* WSeTe/WSSe bilayer: r²SCAN+rVV10 with HSE06 band edges CBO (WSeTe relative to WSSe) 0.138 eV
* YCu2/AlGaN2(000-1) interface: r²SCAN with HSE06 band edges (remark: this method failed its lab check) electron injection barrier 2.21 eV, hole injection barrier 1.98 eV
* Pt2Si/Si(111) interface, with Er segregated at the interface: r²SCAN with HSE06 band edges (remark: this method failed its lab check; 4f levels left out) electron injection barrier 0.66 eV, hole injection barrier 0.46 eV
* R-3m Bi2Se3(0001) on R-3c GaF3(01-12): r²SCAN+rVV10 with HSE06 band edges VBO (Bi2Se3 relative to GaF3) 7.14 eV
* orthorhombic NbB(010)/rhombohedral YOF(0001): r²SCAN+rVV10 minimum atom–atom distance between film and substrate 2.23 Å, potential step due to the interface dipole 1.64 eV
* Si0.53125Ge0.375Sn0.09375/Ge heterostructure, pseudomorphic on Ge(110): HSE06 + SOC CBO (Ge relative to Si0.53125Ge0.375Sn0.09375) 0.156 eV, VBO (Si0.53125Ge0.375Sn0.09375 relative to Ge) -0.275 eV, computed band gap E_g of Si0.53125Ge0.375Sn0.09375 0.835 eV, computed band gap E_g of Ge 0.716 eV
* monoclinic As2S3(010) with a cubic ThN(111) overlayer: r²SCAN+rVV10 with HSE06 band edges (remark: this method failed a lab check: a barrier's change between two metals on one substrate) electron injection barrier 0.40 eV, hole injection barrier 2.31 eV
* Zr2Ag/InP(100) interface: DFT (r2SCAN) specific interfacial energy -1.37 J/m^2
* hexagonal Hf(10-11)/tetragonal CdAs2(110): r²SCAN+rVV10 minimum atom–atom distance between film and substrate 2.58 Å, potential step due to the interface dipole 0.33 eV
* In0.6875Al0.3125Sb/InSb heterostructure, pseudomorphic on InP0.0625Sb0.9375(001): HSE06 + SOC CBO (InSb relative to In0.6875Al0.3125Sb) -0.317 eV, VBO (In0.6875Al0.3125Sb relative to InSb) -0.104 eV, computed band gap E_g of In0.6875Al0.3125Sb 0.518 eV, computed band gap E_g of InSb 0.097 eV
* P6222 NbGe2(10-10) on P-4m2 AlInP2(100) [zincblende (110)]: r²SCAN+rVV10 minimum atom–atom distance between film and substrate 2.36 Å, potential step due to the interface dipole -0.90 eV
* P63/mmc BN(0001) on R-3c IrF3(0001): r²SCAN+rVV10 with HSE06 band edges VBO (BN relative to IrF3) -0.59 eV, CBO (BN relative to IrF3) 1.69 eV
* tetragonal CdSnAs2(110) deposited on tetragonal CuInTe2(110): r²SCAN+rVV10 with HSE06 band edges (remark: not checked against measurements) VBO (CdSnAs2 relative to CuInTe2) -0.08 eV, CBO (CdSnAs2 relative to CuInTe2) -0.72 eV
* Al0.8125Ga0.1875N/AlN heterostructure, pseudomorphic on AlN(10−10): HSE06 + SOC CBO (AlN relative to Al0.8125Ga0.1875N) 0.324 eV, computed band gap E_g of Al0.8125Ga0.1875N 5.137 eV, computed band gap E_g of AlN 5.635 eV
* hexagonal Ru7B3(11-20)/cubic BAs(110): r²SCAN+rVV10 (remark: this method failed a lab check: work of separation) work of interfacial separation 3.05 J/m^2
* In(101)/monolayer HfSe2: r²SCAN+rVV10 work per unit area to rigidly separate the interface 0.470 J/m^2, interfacial spacing 3.078 Å, work function Φ of the contact 3.919 eV, change in vacuum level upon adsorption of the 2D material 0.942 eV
* cubic GaAs(110) deposited on orthorhombic Na2S5(110): r²SCAN+rVV10 with HSE06 band edges VBO (GaAs relative to Na2S5) 0.99 eV, CBO (GaAs relative to Na2S5) -0.49 eV
* TiSi2 on CdSe(10-10): DFT (r2SCAN) specific interfacial energy 0.85 J/m^2
* tetragonal Ba3In2O6(001) deposited on SiC(110) [F-43m]: r²SCAN+rVV10 with HSE06 band edges VBO (Ba3In2O6 relative to SiC) -1.05 eV, CBO (Ba3In2O6 relative to SiC) -1.16 eV
* LaSn3/O-terminated diamond(100) interface: r²SCAN with HSE06 band edges (remark: this method failed its lab check) electron injection barrier 4.44 eV, hole injection barrier 0.86 eV
* tetragonal MgGeP2(110)/tetragonal AgGaSe2(110): r²SCAN+rVV10 work of separation (WoS) 1.41 J/m^2, d_min across the interface 2.32 Å, interface dipole barrier -0.21 eV
* oxygen at an interfacial interstitial position in the PtSi(001)/Si(001) contact, 0.84×10¹⁴ per cm²: hybrid DFT (HSE06) (remark: another sort of site lies lower; an idealized interface; the same calculation in r2SCAN failed its lab check) segregation energy relative to bulk silicon -1.11 eV, interfacial segregation energy relative to bulk PtSi -2.87 eV, partitioning energy (bulk PtSi minus bulk Si) 1.76 eV, electron Schottky barrier height shift, doped minus undoped 0.05 eV
* tetragonal CuAl2(101)/orthorhombic Ca2Ge(100): r²SCAN+rVV10 minimum atom–atom distance between film and substrate 2.46 Å, potential step due to the interface dipole 2.77 eV
* RhTe2/SiGe(100) interface: DFT (r2SCAN) specific interfacial energy 0.63 J/m^2
* cubic LuS(100)/cubic SrTiO3(100): r²SCAN+rVV10 minimum atom–atom distance between film and substrate 2.33 Å, potential step due to the interface dipole -1.49 eV
* Fddd TiSi2(001) on P-3m1 CaMg2N2(0001): r²SCAN+rVV10 (remark: this method failed a lab check: work of separation) work of interfacial separation 1.28 J/m^2
* amorphous-SiO2/mostly crystalline HfO2 interface with an oxide layer of Lu and Pm in a 75:25 ratio: DFT (r2SCAN) (remark: a learned potential made the glass) gate threshold voltage shift -0.288 V, thickness increment Δt 2.497 Å, excess energy per cation over the crystalline oxide 0.068 eV
* CoZn13/Si(110) interface: r²SCAN with HSE06 band edges (remark: this method failed its lab check) electron injection barrier 0.53 eV, hole injection barrier 0.59 eV
* GaN channel with an amorphous Y0.9Ca0.1O1.45 dielectric: DFT (r2SCAN) (remark: a learned potential made the glass) mass density of the insulator 4.657 g cm⁻³, electronic dielectric constant of the gate insulator 3.664
* tetragonal LaOF(001)/rhombohedral MgCN2(01-12): r²SCAN+rVV10 work of interfacial separation 1.01 J/m^2, minimum atom–atom distance between film and substrate 1.94 Å, potential step due to the interface dipole 0.62 eV
* In/CdZnTe2(001) interface: DFT (r2SCAN) specific interfacial energy 0.14 J/m^2
* hexagonal Ti3Se4(11-20)/orthorhombic MoGe2(100): r²SCAN+rVV10 work of interfacial separation 1.40 J/m^2, minimum atom–atom distance between film and substrate 2.50 Å, Φ(Ti3Se4) − Φ(MoGe2) -0.38 eV